Calculated properties

According to transition-state theory on rev-vdW-DF2//r2SCAN+rVV10, the reaction O-H* + HfCpCl3 → O-HfCl3* + CpH (HfCpCl3 = trichloro(cyclopentadienyl)hafnium) at a full inhibitor layer of (dimethylamino)trimethylsilane (bound by SiMe3(NMe2) + H* → SiC3H9* + C2H7N; 2.5 per nm²) on a-HfO2 with a surface OH coverage of 6.7 per nm² (cell footprint 1.19 nm², gas pressure set to 10 Pa) (remark: not checked against measurements; one patch of a glass that a learned potential made; with estimated vibrations) has a log10 of the site-normalised net rate (s⁻¹) at 150 °C, parallel reactions not considered of -16.5, a log10 of the site-normalised net rate (s⁻¹) at 250 °C, parallel reactions not considered of -14.0 and a log10 of the site-normalised net rate (s⁻¹) at 350 °C, parallel reactions not considered of -12.2.
According to transition-state theory on rev-vdW-DF2//r2SCAN+rVV10, the reaction O-H* + Ru(tmm)(CO)3 → O-Ru(CO)3(tmm·H)* (Ru(tmm)(CO)3 = tricarbonyl(trimethylenemethane)ruthenium) at a full inhibitor layer of (dimethylamino)dimethyl(3,3,3-trifluoropropyl)silane (bound by SiMe2(C2H4CF3)(NMe2) + H* → SiC5H10F3* + C2H7N; 2.1 per nm²) on amorphous SiO2 with 4.1 OH per nm² (1.45 nm² cell, gas at 10 Pa) (remark: not checked against measurements; from a constrained structure, not a true saddle; one patch of a glass that a learned potential made; the product can fall back, so it assumes a further step that takes 1 s; the slab has a lower form; with estimated vibrations) has a log10 of the site-normalised net rate (s⁻¹) at 150 °C, parallel reactions not considered of -19.0, a log10 of the site-normalised net rate (s⁻¹) at 250 °C, parallel reactions not considered of -18.1 and a log10 of the site-normalised net rate (s⁻¹) at 350 °C, parallel reactions not considered of -17.5.